crystal & space group & functional & result \\
\hline
ScMgIr4 & F-43m & r2SCAN meta-GGA & field gradient Vzz (Sc) 0.00 ×10²¹ V/m²; field gradient Vzz (Mg) 0.00 ×10²¹ V/m² \\
hexagonal LaZn$_2$ & P6/mmm & r2SCAN meta-GGA & field gradient Vzz (La) 1.87 ×10²¹ V/m²; field gradient's asymmetry (La) 0.00; quadrupole coupling size (La) 9.30 MHz; highest NQR line (La) 1.99 MHz; field gradient Vzz (Zn) 7.90 ×10²¹ V/m²; field gradient's asymmetry (Zn) 0.00 \\